First-principles data

Crystal & Space group & Case & Theory & D(E) averaged from about 0.4 eV below to about 0.4 eV above E$_{F}$ [states/eV per atom] \\
\hline
Ni$_{5}$GaBi & #123 & Sn dopant on a Bi site (SnBi), site fraction 1/4 & HSE06 hybrid DFT & 0.345 \\
Ag$_{4}$Cu & #139 & neutral Cu-on-Ag antisite defect (CuAg) (next to 8 Ag and 4 Cu), 25-atom supercell & DFT (PBEsol) & 0.259 \\